Computed values

Ba2FeO3 (P1) by r2SCAN+U -> computed band gap 1.60 eV
Cu2MgZrO4 (I-4m2) by r2SCANh -> computed least direct gap 2.11 eV, density 5.84 g/cm³, energy above competing phases 226 meV/atom
LaWO3 (Pnma) by r²SCAN -> weak magnetisation μ0M 21.7 mT
ScIrH (P4/mmm), element: H by r²SCAN -> energy above rivals once emptied of H -122 meV per atom
Zr6FeSb2 (P-62m), NM calculation by r²SCAN -> volume 21.3 Å³ per atom
SrYCuCoO5 (P4mm) by r²SCAN -> formation energy -2.29 eV per atom
Ga5Al4As5Te6 (C2) by r²SCAN -> density 4.89 g/cm³, energy above competing phases 23 meV/atom, cohesive energy 3.31 eV/atom
ZrSeS (P21/m) by r2SCAN+rVV10 -> density 4.59 g/cm³, energy above competing phases 2 meV/atom, cohesive energy 5.60 eV/atom
inverse spinel Mg2TiO4 (Imma) by r²SCAN -> shear modulus 79 GPa, Young's modulus 204 GPa
CoMoAs2O6 (I-42d) by r2SCAN+U -> computed band gap 1.50 eV
calcium peroxide (CaO2) (I4/mmm) by r²SCAN -> formation energy -2.08 eV per atom [expt.: formation enthalpy = -2.255 eV/atom (298 K)]
Ba2SrSnN (Imma) by r2SCAN+rVV10 -> formation energy -0.74 eV per atom
MnFe4Se4 (P-43m) by r²SCAN -> largest atomic moment 4.05 μB, magnetisation 0.56 T, lead of parallel spins over the best other order -81 meV per magnetic atom
beryllium carbonate (BeCO3) (R-3c), NM calculation by GGA-PBE -> formation energy -1.62 eV per atom [expt.: BeCO3 (phase not stated): formation enthalpy = -1024 kJ/mol]
CsMnFeS3 (C2221) by HSE -> computed least direct gap 2.11 eV, density 3.25 g/cm³
Ba2CoO3 (C2/c) by r2SCAN+U -> computed band gap 2.88 eV
PaUMo2B6 (P-6m2) by GGA-PBE -> net magnetic moment 0.00 μB per atom
Y2Ni17 (R-3m) by GGA-PBE -> density 8.14 g/cm³, energy above competing phases 12 meV/atom, cohesive energy 4.89 eV/atom, states at Fermi level 1.38 per eV per atom [expt.: Y2Ni17 (P63/mmc): density = 8.126 g/cm³ (from lattice constants)]
CaMnTc2O6 (R3), transition: Curie by r2SCAN+U fit to orders, Monte Carlo -> Curie temperature by the fit to orders 559 K
BaC2O4 (I4/mcm) by PBE0 -> net magnetic moment 0.00 μB per atom
Lu2Ag2CdS5 (C2/m) by HSE -> computed least direct gap 2.93 eV
Na4MnH6 (Im-3m) by r²SCAN -> formation energy -0.17 eV per atom
LuNi5P3 (Cmcm) by r²SCAN -> volume 12.7 Å³ per atom
arsenic oxytrifluoride (AsOF3) (R3m) by r2SCAN+D4 -> net magnetic moment 0.00 μB per atom